Pd-Pt-Zn compound Pd4Pt3Zn2 (C2/m, no. 12) by r2SCAN meta-GGA => formation energy -0.32 eV per atom
Sc-Ni-Al compound Sc3NiAl5 (P-62m, no. 189) by r2SCAN meta-GGA => formation energy -0.59 eV per atom
YCuSi3 (P2/m) by r2SCAN meta-GGA => formation energy -0.45 eV per atom
Ir2Al8Si (C2/m) by r2SCAN meta-GGA => formation energy -0.49 eV per atom